crystal; space group; experiment; theory; remark; result
zinc-blende GaAs; F-43m; band gap 1.42 eV (cubic, direct); r2SCAN meta-GGA; -; calculated band gap 1.0 eV
Ag4HgGe2S7 (010) surface; Cc, no. 9; -; r2SCAN meta-GGA; perhaps lowered by a distortion; surface energy 0.4 J/m2
orthorhombic nickel germanide; Pnma, no. 62; -; DFT (PBEsol); -; "shear modulus 68 GPa; Young's modulus 178 GPa"
FeCo6; C2/m; -; r2SCAN meta-GGA; -; "density 8.76 g/cm³; energy above competing phases 10 meV/atom; cohesive energy 4.77 eV/atom; states at Fermi level 0.86 per eV per atom"